{"compound": "Ba₃AlN₃", "space_group": "P6₃/m", "system": "neutral N vacancy", "method": "r²SCAN", "remark": "unsure", "vacancy-induced Δμ_tot [μ_B]": 0.00}